Computed values

- a-SiO2 slab with 4.1 surface OH per nm², bis(ethylcyclopentadienyl)ruthenium adsorbed on a full inhibitor layer of octylphosphonic acid (bound by OctPO3H2 + OH* → PC8H18O3* + H2O; 4.1 per nm²), less one molecule per cell,, 1.45 nm² cell: ωB97M-V//r²SCAN+rVV10 (remark: not checked against measurements; one patch of a glass that a learned potential made; the reference layer relaxed to a lower form; the slab has a lower form) molecular E_ads, negative for exothermic adsorption -0.87 eV
- pristine Cu(111), (1-ethyl-1,4-cyclohexadiene)(ethylbenzene)ruthenium adsorbed on a full inhibitor layer of pyridine (bound by pyridine → C5H4N* + ½ H2; 4.7 per nm²), less one molecule per cell,, 1.48 nm² cell: r²SCAN+rVV10 (remark: not checked against measurements) molecular E_ads, negative for exothermic adsorption -0.93 eV
- bare Ru(0001), tricarbonyl(trimethylenemethane)ruthenium adsorbed on a full inhibitor layer of diethyl disulfide (bound by Et2S2 → 2 C2H5S*; 2.5 per nm²), less one molecule per cell,, 1.57 nm² cell: optB88-vdW//r²SCAN+rVV10 (remark: not checked against measurements) molecular E_ads, negative for exothermic adsorption -1.41 eV
- pristine Ir(111), MoO2Cl2 adsorbed on a full inhibitor layer of (dimethylamino)trimethylsilane (bound by SiMe3(NMe2) → SiC5H14N* + ½ H2; 1.9 per nm²), 1.59 nm² cell: r²SCAN+rVV10 (remark: not checked against measurements) molecular E_ads, negative for exothermic adsorption -1.01 eV
- a-HfO2 slab with 6.7 surface OH per nm², MoCl5 adsorbed on a full inhibitor layer of bis(dimethylamino)dimethylsilane (bound by SiMe2(NMe2)2 + H* → SiC4H12N* + C2H7N; 1.7 per nm²), less one molecule per cell,, 1.19 nm² cell: rev-vdW-DF2//r²SCAN+rVV10 (remark: not checked against measurements; its electronic state is in doubt; one patch of a glass that a learned potential made) molecular E_ads, negative for exothermic adsorption -0.74 eV
- hydroxylated monoclinic ZrO2(-111), with 4.5 bridging OH per nm², MoCl5 adsorbed on a full inhibitor layer of butylphosphonic acid (bound by BuPO3H2 + OH* → PC4H10O3* + H2O; 4.5 per nm²), 1.33 nm² cell: HSE06-D3(BJ)//r²SCAN+rVV10 (remark: not checked against measurements; the reference layer relaxed to a lower form) molecular E_ads, negative for exothermic adsorption -0.77 eV
- bare W(110), tris(methylcyclopentadienyl)yttrium adsorbed on a full inhibitor layer of aniline (bound by aniline → C6H6N* + ½ H2; 2.7 per nm²), 1.48 nm² cell: optB88-vdW//r²SCAN+rVV10 (remark: not checked against measurements) molecular E_ads, negative for exothermic adsorption -1.23 eV
- a-Al2O3 slab with 7.2 surface OH per nm², MoO2Cl2 adsorbed on a full inhibitor layer of octylphosphonic acid (bound by OctPO3H2 → OctPO3H2*; 4.5 per nm²), 1.11 nm² cell: HSE06-D3(BJ)//r²SCAN+rVV10 (remark: not checked against measurements; one patch of a glass that a learned potential made; the reference layer relaxed to a lower form; the slab has a lower form) molecular E_ads, negative for exothermic adsorption -0.51 eV